Calculated properties

CaLaSe4Y2 (P2/m, monoclinic) by r2SCAN+rVV10 -> interband ε2 (0.5 eV) 54, interband ε2 (0.75 eV) 12, interband ε2 (1 eV) 4.3, interband ε2 (1.25 eV) 2.4, interband ε2 (1.5 eV) 1.9, interband ε2 (2 eV) 2.3
BiSbSc4Se2 (P2/m, monoclinic) by r2SCAN meta-GGA -> states at the Fermi level 0.50 per eV per atom
monoclinic sodium vanadium oxyphosphate by r2SCAN+U -> electrons per atom (filled shells, V 3d) 2.9, band centre from the valence band top (filled shells, V 3d) -3.45 eV, electrons per atom (filled shells, P 3p) 1.0, band centre from the valence band top (filled shells, P 3p) -6.25 eV, electrons per atom (filled shells, O 2p) 5.0, band centre from the valence band top (filled shells, O 2p) -3.86 eV
BS2Tl (R-3m, rhombohedral) by r2SCAN meta-GGA -> electrons per atom (filled shells, Tl 6s) 1.9, band centre from the valence band top (filled shells, Tl 6s) -4.13 eV, electrons per atom (filled shells, Tl 6p) 0.9, electrons per atom (filled shells, B 2p) 2.3, electrons per atom (filled shells, S 3p) 4.3, band centre from the valence band top (filled shells, S 3p) -2.66 eV
BrFMn (P2_1/m, monoclinic) by r2SCAN+U+rVV10 -> energy above hull 55 meV/atom, density 4.13 g/cm³
CoH6U (R-3m, rhombohedral) by r2SCAN meta-GGA -> electrons per atom (filled shells, H 1s) 1.1, band centre from the Fermi level (filled shells, H 1s) -5.31 eV
GeHgLi2Se4 (I-42m, tetragonal) by r2SCAN+rVV10 -> electrons per atom (filled shells, Hg 5d) 10, band centre from the valence band top (filled shells, Hg 5d) -6.01 eV, electrons per atom (filled shells, Ge 4s) 1.3, band centre from the valence band top (filled shells, Ge 4s) -9.29 eV, electrons per atom (filled shells, Ge 4p) 2.2, electrons per atom (filled shells, Se 4p) 4.8
RuP3O9 (P21/c) by r2SCAN meta-GGA -> bulk modulus 49 GPa
UCo3 (R-3m) by r2SCAN meta-GGA -> states at Fermi level with spin-orbit coupling 1.08 per eV per atom
Ca2Ni3Si2 (Pmma, orthorhombic) by r2SCAN meta-GGA -> nearest neighbours (Ni–Si) 2.25 Å, nearest neighbours (Ca–Ni) 2.76 Å, nearest neighbours (Ca–Si) 3.08 Å
Cu2InSr2 (Cmmm, orthorhombic) by r2SCAN meta-GGA -> quadrupole coupling size (Cu) 27.3 MHz, highest NQR line (Cu) 13.8 MHz, field gradient Vzz (In) -7.99 ×10²¹ V/m², field gradient's asymmetry (In) 0.08, quadrupole coupling size (In) 149 MHz, highest NQR line (In) 24.8 MHz
CrF6Mg (R-3, rhombohedral) by r2SCAN+U -> electron mass (in the ab plane) 8.3 m_e, electron mass (along c) 9.1 m_e